## BaCu2Ni (R3m)
PBEsol results
remark: without LO-TO splitting
top optical phonon: 247 cm-1

## Ti<sub>3</sub>W<sub>5</sub> (Im-3m)
EAM (force field) results
volume: 16.4 Å³/atom